DFT results

titanium disilicide (TiSi$_{2}$) [Fddd], freestanding 1.24-nm-thick (010)-oriented thin film, a the smallest lattice constant and c the largest, thickness 18 atomic layers, Si outermost on each face with the cut 0.72 Å above the next Ti layer, ordered one-sided adsorption of 4.9 H atoms per square nanometer on top, conduction parallel to [10-1] at 300 K by PBEsol on rescaled r²SCAN geometries (remark: not checked against measurements) -> ballistic conductance per width 6.24 G₀/nm, ballistic conductance per cross-sectional area 0.393 ×10¹⁵ S/m², ratio to the bulk's ballistic conductance per area 0.671, ratio to the bulk's conductivity (at the same constant relaxation time) 0.400, ratio to the clean film's ballistic conductance (along the same crystal direction) 0.852
NbAs [I41md], free-standing 0.69 nm thick (100) film, 4 atomic layers, with 2.4 Cl atoms/nm² adsorbed in an ordered layer on the top face, 300 K, current along [010] by r2SCAN (remark: not checked against measurements; a slightly lower magnetic state may exist) -> ballistic conductance per width (Fermi level shifted by -0.2 eV) 3.48 G₀/nm, ballistic conductance per width (Fermi level shifted by -0.1 eV) 2.69 G₀/nm, ballistic conductance per width (Fermi level shifted by +0.1 eV) 3.33 G₀/nm, ballistic conductance per width (Fermi level shifted by +0.2 eV) 3.08 G₀/nm
tantalum phosphide (TaP) [I4$_{1}$md], freestanding 3.04-nm-thick (112)-oriented thin film, 28-atomic-layer slab, asymmetrically terminated, topmost layer Ta, 300 K, J ∥ [1-10] by r2SCAN (remark: not checked against measurements; magnetic here, unlike the bulk, perhaps spuriously; functionals differ widely on its moments) -> ballistic conductance per width 3.84 G₀/nm, ballistic conductance per cross-sectional area 0.0978 ×10¹⁵ S/m², ratio to the bulk's ballistic conductance per area 1.81, ratio to the bulk's conductivity (at the same constant relaxation time) 0.605, share of the ballistic conductance in the majority spin channel 46 %
Al$_{3}$Ru$_{2}$ [I4/mmm], freestanding 0.71-nm-thick (001)-oriented thin film, atomic layers: 5, termination: Al on Ru (both faces), unrelaxed first interlayer spacing: 1.26 Å, temperature: 300 K, current direction: [110] by r2SCAN (remark: not checked against measurements) -> ballistic conductance per width (Fermi level shifted by -0.2 eV) 5.49 G₀/nm, ballistic conductance per width (Fermi level shifted by -0.1 eV) 4.88 G₀/nm, ballistic conductance per width (Fermi level shifted by +0.1 eV) 4.05 G₀/nm, ballistic conductance per width (Fermi level shifted by +0.2 eV) 3.83 G₀/nm
Co [P63/mmc], free-standing 0.79 nm thick (0001) film, 4 atomic layers, with 9.6 O atoms/nm² adsorbed in an ordered layer on the top face, 300 K, current along [1-100] by r²SCAN on rescaled PBEsol geometries (remark: not checked against measurements) -> ballistic conductance per width 8.50 G₀/nm, ballistic conductance per cross-sectional area 0.823 ×10¹⁵ S/m², ratio to the bulk's ballistic conductance per area 0.800, ratio to the bulk's conductivity (at the same constant relaxation time) 0.570, share of the ballistic conductance in the majority spin channel 42 %
molybdenum phosphide (MoP) [P-6m2], freestanding 1.13-nm-thick (11-20)-oriented thin film, 7 atomic layers thick, top surface covered by an ordered fluorine overlayer at 5.6 atoms nm⁻², T = 300 K, current ∥ [0001] by r2SCAN (remark: not checked against measurements; magnetic here, unlike the bulk, perhaps spuriously; functionals differ widely on its moments) -> ballistic conductance per width (Fermi level shifted by -0.2 eV) 8.08 G₀/nm, ballistic conductance per width (Fermi level shifted by -0.1 eV) 7.43 G₀/nm, ballistic conductance per width (Fermi level shifted by +0.1 eV) 7.46 G₀/nm, ballistic conductance per width (Fermi level shifted by +0.2 eV) 8.01 G₀/nm